Calculated properties

When a Zn atom (bonded to 4 O; 3.26 Å from the defect) at interstitial H (charge +1; as a hydroxyl; nearest metals In at 2.5 Å, In at 2.7 Å, Zn at 2.8 Å, In at 2.9 Å and In at 3.0 Å) in amorphous In-Ga-Zn oxide (In:Ga:Zn = 5:1:3) is calculated with LAK on r²SCAN geometries (remark: such values missed their lab check; a learned potential made the glass), the electric quadrupole interaction constant C_Q(⁶⁷Zn) is 15.8 MHz. When N on O's site next to N on O's site in bixbyite In2O3 [Ia-3] (charge +3, spin 1/2, about C1 symmetry, nucleus: In with 5 O at 2.09 to 2.20 Å and 1 N at 2.45 Å, 3.25 Å from the atom with the most spin) is calculated with HSE, the e²Qq/h of ¹¹⁵In is 173 MHz, the asymmetry parameter of the electric-field-gradient (EFG) tensor is 0.20, the net unpaired spin inside the atomic Voronoi polyhedron is 0.025 electrons, the net s-electron spin within the atom's projector augmented-wave sphere is 0.006 electrons, the local p-channel spin population (PAW-sphere projection) is 0.011 electrons and the d-orbital spin population in the atom's PAW sphere is 0.008 electrons. We ran RPBE ΔSCF on r²SCAN+rVV10 geometries on a Cl atom (in Cl2Si; bonded to Si) of reacted SiCl4 (split into Cl2Si (on O and Ru) and 2 × Cl (on Ru)) on Ru(0001) with one hcp-bound O atom per four top-layer Ru atoms (2×2 periodicity) (coverage 0.99 per nm²) (remark: its lab check passed, but had no case like this; other products may be lower) and found that its Cl 2p3/2 BE (vs. E_F, one-point calibration to experiment) is 198.96 eV. We ran PBE0-D3(BJ)/SMD//B3LYP-D4 on the aqueous cleavage of the Si-Cl bond of Si(OH)3-Cl by F⁻ (3 further explicit waters, etchant at 1 mol/L, associative path) (remark: this method missed its lab check; the change with temperature is unreliable) and found that its log10 of the reaction rate per bond in 1/s from the Eyring equation at 80 °C with 1 M etchant is 6.7. We ran B3LYP-D4/C-PCM on the second transition state in the aqueous cleavage of the Ge-Ge bond of Ge(OH)3-GeH3 (a cluster model of germanium) by water (3 further explicit waters, in pure water, associative path; at this point: Ge-Ge breaks) and found that its length of the Ge–Ge bond to the leaving group is 3.517 Å and its magnitude of the imaginary wavenumber is 65 cm^-1. We ran LC-ωPBE-D3(BJ)/SMD//B3LYP-D4 on HO2⁻-mediated Ge–H bond oxidation of the SiGe model cluster Ge(SiH3)2F–H in aqueous solution (3 further explicit waters, etchant at 1 mol/L, multistep oxidation) (remark: this method missed its lab check; the change with temperature is unreliable; ωB97M-V's barriers for Ge and SiGe are far above those from measured etch rates) and found that its log10 of the reaction rate per bond in 1/s from the Eyring equation at 80 °C with 1 M etchant is -7.7. We ran HSE06 + Boltzmann transport with a constant relaxation time on B3 C2 Y2 [Cmmm, orthorhombic] (r2SCAN structure, axes a < c < b) (remark: the same calculation in r2SCAN missed its lab check on Hall coefficients for a constant mean free path; a component's sign depends on the scattering that is assumed) and found that its weak-field ordinary Hall coefficient at 295 K with the magnetic field along the a axis is 0.278 ×10⁻¹⁰ m³/C, its weak-field ordinary Hall coefficient at 295 K with the magnetic field along the b axis is -0.531 ×10⁻¹⁰ m³/C, its ordinary weak-field Hall coefficient at 295 K with the field along the c axis (negative for electron-like carriers) is 5.26 ×10⁻¹⁰ m³/C and its direction-averaged initial slope dρ_H/dB of the ordinary Hall resistivity at 295 K (negative if electron-like) is 1.67 ×10⁻¹⁰ m³/C. When the bcc Mo(110) / FeB-type HfSi(010) junction (listed from the bottom up, matched at 10:2 surface cells, strained by up to 2.8%, each crystal's close-packed rows turned from the last one's by 4°) is calculated with r²SCAN (remark: this method missed its lab check; an idealized interface; a lower structure may exist), the W_ad of the Mo/HfSi interface with Mo below is 3.64 J/m^2. We ran LDA on monoclinic Hf0.5Zr0.5O2 (P21/c) alloyed with Mg and W at 3.12% and 3.12% of the metal sites, respectively (stress-free, one quasi-random Hf15Zr15MgWO64 cell) (remark: not checked against measurements) and found that its mean optical dielectric constant is 5.20. We ran r²SCAN + T-matrix and Boltzmann transport on a vacant Ga lattice site in monoclinic Ga2O3 (octahedral Ga site, charge -3, no free-carrier scattering, 1e20 defects/cm³) (remark: this method missed its lab check on dopants that give free carriers; the defect's scattering is probably a little low; the longest shear waves are probably too slow; a lower structure may have been missed; this charge state may not be the stable one) and found that its average inverse phonon lifetime due to defects at 1 THz is 1.4 ns⁻¹. When a hydroxyl's H at interstitial H (charge -1; with two electrons trapped on metals) in amorphous phase of In-Ga-Zn-O with 2:1:1 cation stoichiometry is calculated with r²SCAN (remark: such values missed their lab check, which had only other elements; a learned potential made the glass; most sites may ionize in a larger cell; some sites aren't minima in HSE06; most sites include a lasting rearrangement of the glass; most sites are probably less stable than at charge +1), the unsigned quadrupolar coupling C_Q of the ²H nucleus, average of 27 sites is 0.234 MHz, the smallest ²H NMR quadrupolar coupling magnitude C_Q in a set of 27 sites is 0.095 MHz, the maximum magnitude of the ²H quadrupolar coupling constant C_Q over 27 sites is 0.300 MHz, the site-to-site variation in the absolute ²H quadrupole coupling constant C_Q (1σ, 27 sites) is 0.053 MHz, the site-averaged ²H NMR quadrupolar coupling magnitude C_Q (5 sites whose oxygen is bonded to 2 indium and 1 zinc neighbours) is 0.255 MHz and the size of the quadrupole coupling C_Q of ²H (mean over the 6 sites where its O is bonded to 3 In) is 0.232 MHz. When the etch step *AlCl + HCl(g) → *AlCl-Cl + H (on 1 O) (HCl splitting its H-Cl bond; once the site has reacted with 1 HCl) on clean α-Al2O3(0001) (1.37 nm² cell) is calculated with HSE06-D3(BJ)//r²SCAN+rVV10 (remark: not checked against measurements; a barrierless path may exist), the activation barrier relative to the adsorbed state is 0.80 eV, the energy of the transition state relative to the isolated reactants is -0.12 eV and the energy barrier for the back reaction is 0.29 eV. We ran ωB97X-D3(BJ) on the reactant-side complex (gas-phase protolysis, WOCl4 + H2O2 → WO(OOH)Cl3 + HCl) (singlet) and found that its distance between the H and Cl atoms that become bonded in the reaction is 2.32 Å and its Mayer bond order (MBO) of the H–Cl bond created during the reaction is 0.06. When H interstitial in amorphous Ga-Zn-O (Ga:Zn = 2:1) (charge -1, with H bonded to Ga at 1.54 Å, and 2.46 Å from the nearest O) is calculated with r²SCAN (remark: a learned potential made the glass; this method's wavenumbers just missed their lab check), the ω_max of H (harmonic) is 2024 cm^-1 and the Bader charge on H is -0.39 e. When iodine transfer from adsorbed SiI3CH3 to the Si-terminated (10-11) surface of hexagonal MoSi2 to form adsorbed SiI2CH3 is calculated with optB88-vdW//rev-vdW-DF2 (remark: the same calculation in rev-vdW-DF2 missed its lab check; the surface itself rearranges), the forward activation barrier from the adsorbed reactant is 0.34 eV and the transition-state energy relative to the gas-phase reactant is -0.49 eV. We ran r²SCAN+rVV10 on the reaction SiHCl3(g) → SiHCl2* + Cl* (dissociative adsorption) at the two atoms of one dimer (bare Si and bare Si) on H-precovered Si0.5Ge0.5(001)-(2×1), reaction site excepted, under −2.0% epitaxial strain to match Si (2.36 nm² cell) (remark: not checked against measurements; one random arrangement of the alloy) and found that its E_ads before reaction (negative = bound) is -0.41 eV and its energy of the product relative to the separated reactants is -2.42 eV. When O interstitial in amorphous Ga-Zn-O (Ga:Zn = 5:1) (at a site where it rests at charge 0 as a peroxide ion, with O bonded to Ga at 1.94 Å, Ga at 2.27 Å, and O bonded to Ga at 1.92 Å, Zn at 2.25 Å, Ga at 2.32 Å) is calculated with HSE (remark: a learned potential made the glass; not checked against measurements, and a related check on crystals missed; one site in one model), the ε(0/2-) − E_v is 1.52 eV. We ran PBEsol ΔSCF on r²SCAN+rVV10 geometries on a C atom (in C3H9Si; bonded to 3 H and Si) of the adsorbed product of the step SiHMe3 → SiMe3* + H* on bare Mo(110) (coverage 0.89 per nm²) (remark: not checked against measurements; the product may have lower forms) and found that its core-level C 1s binding-energy shift (relative to C bonded to 3 H and Si in gaseous SiHMe3, after adding the adsorbate-free surface's work function) is -1.40 eV. When Cl on N's site in wurtzite AlN [P63mc] (charge -1, spin 1/2, about Cs symmetry, nucleus: Al with 3 N at 1.89 to 1.99 Å and 1 Cl at 2.31 Å, with the most spin) is calculated with PBEsol on HSE06 geometries (remark: the isotropic part lacks core polarization), the ²⁷Al Fermi contact coupling A_iso is 41.6 MHz and the ²⁷Al dipolar hyperfine coupling b (A_∥ = a_iso + 2b) is 11.0 MHz. We ran HSE06 + transition-state theory with a kT/h prefactor on regular Si-Si bond near the Si4O5N2/Si(001) interface (0.1 Å into the amorphous Si4O5N2 from interface 2, total charge 0, reaction: Si-Si + HF → Si-F + H-Si) (remark: one path at one site in one model; the reactants have a lower arrangement; not checked against measurements) and found that its decadic logarithm of the forward rate constant in 1/s, corrected for zero-point energy, at 125 °C is -5.0 and its decadic logarithm of the forward rate constant in 1/s, corrected for zero-point energy, at 400 °C is 2.6. We ran HSE06 on r²SCAN geometries on an In atom (neighbours O at 2.09, 2.10, 2.12, 2.15 and 2.28 Å; nearest metal Zn at 3.01 Å; 4.16 Å from the defect) at interstitial H (charge 0; as H on metal; nearest metals Zn at 1.8 Å, Zn at 1.9 Å, In at 2.1 Å, Zn at 2.1 Å and In at 3.2 Å) in amorphous phase of In-Ga-Zn-O with 5:1:6 cation stoichiometry (remark: a learned potential made the glass; the structure isn't a minimum in HSE06; this method's Ga and In couplings were 30 to 70% too small in two measured radicals; the isotropic part lacks core polarization; this form is never the stable one in HSE06) and found that its A_iso(¹¹⁵In) is -59.0 MHz, its ¹¹⁵In A-tensor principal value (smallest by absolute value) is -51.1 MHz, its principal ¹¹⁵In hyperfine coupling constant of intermediate magnitude is -62.2 MHz and its ¹¹⁵In hyperfine coupling tensor principal component (largest in magnitude) is -63.6 MHz. When a vacancy on the O sublattice at the 180° ferroelectric domain wall on (010) in polar orthorhombic (Pca2₁) HfO2 (with the tetragonal pattern kept and the polar layers in register, charge +2, defect at (0.25, 0.75, 0.25) of the non-polar parent's cell, 3-fold O site, one defect per 106 Å² of wall, wall moving with oxygen staying in its cation tetrahedron) is calculated with HSE06 on r²SCAN+rVV10 geometries (remark: not checked against measurements; a lower form on the path isn't counted; uncorrected for its images' field, which can attract the wall), the ΔE‡ of the domain-wall step through the defect, easier direction is 0.048 eV, the barrier to the wall stepping through the defect in the less favourable direction is 0.050 eV, the overall DW propagation barrier across the defect site (easier direction) is 0.841 eV and the maximum cumulative energy rise as the domain wall passes the defect, harder direction is 0.854 eV. We ran r²SCAN+rVV10 on a substrate-free Hf0.5Zr0.5O2 film with a thickness of 6 cation layers, cut parallel to the (011) plane of the polar Pca21 crystal (polar axis c, Hf and Zr in alternate planes, with 1 × (OH⁻ added on the positive face and H⁺ added on the negative face) per 37 Å² cell) (remark: not checked against measurements; sensitive to the arrangement of H; the k-mesh can miss a band edge) and found that its E_ea relative to the bulk conduction-band edge (positively polarised face) is 2.72 eV and its EA (bulk band edge, negative polar face) is 1.62 eV. When an In atom (bonded to 5 O; 3.12 Å from the defect) at an O vacancy (charge +2; the missing O was bonded to 2 In and 2 Zn; nearest metals Zn at 2.3 Å, Zn at 3.1 Å, In at 3.1 Å and In at 3.2 Å) in amorphous InGaZnO4 of low density (5.24 g/cm³) is calculated with r²SCAN (remark: such values missed their lab check, which had only other elements; a learned potential made the glass), the ¹¹⁵In quadrupolar coupling constant C_Q is -282 MHz and the EFG tensor asymmetry is 0.48.